According to r²SCAN+rVV10, tetragonal Cs3Ge2Cl7 [I4/mmm, no. 139] has a m_h (∥ ab) of 0.13 m0. At the r²SCAN level, Dion–Jacobson layered perovskite RbSr2Ta3O10 shows a m_h (∥ ab) of 2.4 m0 and a hole effective mass along c of 32 m0. At the r²SCAN+rVV10 level, monoclinic Tl3Nd2DyTe6 [C2/m, no. 12] shows a hole effective mass m_h* normal to the (001) plane of 0.18 m0, a hole effective mass along the b axis of 0.25 m0 and an a-axis hole effective mass of 0.25 m0. At the r²SCAN level, monoclinic RaHf(AsO4)2 [C2/m, no. 12] shows a hole effective mass along the b axis of 2.1 m0, a m_h* at 12° from [10−1] of 2.7 m0 and a m_h* at 9° from [101] of 23 m0. At the r²SCAN+U level, trigonal RbKUBr6 [P-31c, no. 163] shows a m_h (∥ ab) of 43 m0 and a hole effective mass along c of 44 m0. At the r²SCAN level, 6H-perovskite Ba3MgRu2O9 shows a m_h (∥ ab) of 6.1 m0 and a hole effective mass along c of 2.6 m0. According to r²SCAN+rVV10, monoclinic Ga2TeSeS [Cc, no. 9] has a m_h* at 13° from [10−1] of 0.48 m0, a m_h* at 15° from [101] of 2.2 m0 and a hole effective mass along the b axis of 4.9 m0. According to r²SCAN+rVV10, triclinic C44H22F4N4 [P-1, no. 2] has a hole effective mass along the b axis of 0.94 m0 and an effective mass of holes at 2° to the a-axis of 5.4 m0. According to r²SCAN+rVV10, triclinic KOsH2Cl8 [P-1, no. 2] has an effective mass of holes at 4° to the a-axis of 2.6 m0 and a valence-band hole effective mass at an angle of 20° to c of 16 m0. According to r²SCAN+rVV10, monoclinic Be2PtBr8 [C2/m, no. 12] has a hole effective mass along the b axis of 0.95 m0, a hole effective mass along c of 2.5 m0 and an a-axis hole effective mass of 3.7 m0. According to r²SCAN+rVV10, hexagonal LaPuCl6 [P-6, no. 174] has a hole effective mass along c of 15 m0. According to r²SCAN+rVV10, triclinic C13H13BrO3S [P-1, no. 2] has an effective mass of holes at 18° to the a-axis of 4.4 m0, a m_h* at 16° from [110] of 8.3 m0 and a m_h at 16° to the (001) plane normal of 12 m0. According to r²SCAN+U, rhombohedral manganese metastannate (MnSnO3) [R3c, no. 161] has a m_h (∥ ab) of 4.5 m0 and a hole effective mass along c of 3.5 m0. According to r²SCAN+rVV10, triclinic C32H34N4O2 [P-1, no. 2] has an effective mass of holes at 2° to the a-axis of 20 m0. According to r²SCAN+rVV10, monoclinic NaAlTeS [Cc, no. 9] has a hole effective mass along the b axis of 1.0 m0, a valence-band hole effective mass at an angle of 8° to c of 2.4 m0 and a hole effective mass at 8° from the normal to the bc plane of 2.7 m0. According to r²SCAN, monoclinic CdZn2S3 [Cc, no. 9] has a m_h at 24° to the (001) plane normal of 0.73 m0, an effective mass of holes at 24° to the a-axis of 0.85 m0 and a hole effective mass along the b axis of 1.0 m0. According to r²SCAN, tetragonal Rb2PtH4 [P4_2/mnm, no. 136] has a m_h (∥ ab) of 26 m0 and a hole effective mass along c of 23 m0. According to r²SCAN+rVV10, rhombohedral Rb4Y3PuSe8 [R-3m, no. 166] has a m_h (∥ ab) of 8.3 m0. At the r²SCAN level, double perovskite Ca2AlNbO6 shows a m_h at 20° to the (001) plane normal of 3.7 m0, an effective mass of holes at 20° to the a-axis of 4.4 m0 and a hole effective mass along the b axis of 4.8 m0. At the r²SCAN level, orthorhombic Nd2TeO6 [P2_12_12_1, no. 19] shows an a-axis hole effective mass of 12 m0, a hole effective mass along c of 15 m0 and a hole effective mass along the b axis of 15 m0. At the r²SCAN+rVV10 level, monoclinic CsRb3Ag2P2 [Pm, no. 6] shows an effective mass of holes at 4° to the a-axis of 2.0 m0, a m_h at 4° to the (001) plane normal of 3.1 m0 and a hole effective mass along the b axis of 4.2 m0. According to r²SCAN+rVV10, orthorhombic TlMnPuSe3 [Cmcm, no. 63] has a hole effective mass along c of 2.8 m0 and an a-axis hole effective mass of 30 m0. At the r²SCAN level, orthorhombic Zr6O11 [Pmm2, no. 25] shows an a-axis hole effective mass of 0.75 m0 and a hole effective mass along the b axis of 2.6 m0. At the r²SCAN+rVV10 level, monoclinic AgSCl [Cm, no. 8] shows a m_h at 21° to the (001) plane normal of 1.2 m0, a hole effective mass along the b axis of 1.9 m0 and a m_h* at 4° from [10−1] of 3.7 m0. According to r²SCAN+U, monoclinic barium chromate(V) (Ba3Cr2O8) [Cc, no. 9] has a hole effective mass along the b axis of 6.5 m0, an a-axis hole effective mass of 8.0 m0 and a hole effective mass m_h* normal to the (001) plane of 27 m0. At the r²SCAN level, orthorhombic gallium tantalate (GaTaO4) [Pnc2, no. 30] shows a hole effective mass along c of 0.98 m0, an a-axis hole effective mass of 5.7 m0 and a hole effective mass along the b axis of 9.9 m0. According to r²SCAN, AgZnRuF6 [P-31c] has a m_h (∥ ab) of 15 m0. According to r²SCAN+rVV10, Cs3HIBr [P21/m] has a hole effective mass along the b axis of 2.0 m0 and a m_h at 6° to the (001) plane normal of 48 m0. At the r²SCAN+rVV10 level, tetragonal Ba3PbBr4F4 [P4mm, no. 99] shows a m_h (∥ ab) of 3.2 m0. At the r²SCAN+rVV10 level, triclinic Li2CeCuCl8 [P-1, no. 2] shows a valence-band hole effective mass at an angle of 2° to c of 8.2 m0 and a m_h* at 15° from [1−10] of 27 m0. At the r²SCAN+rVV10 level, monoclinic RbHBrF [Cm, no. 8] shows a valence-band hole effective mass at an angle of 10° to c of 1.9 m0, a hole effective mass at 10° from the normal to the bc plane of 7.7 m0 and a hole effective mass along the b axis of 9.5 m0. According to r²SCAN+rVV10, CmHAt2 [P63/mmc] has a m_h (∥ ab) of 1.2 m0 and a hole effective mass along c of 1.0 m0.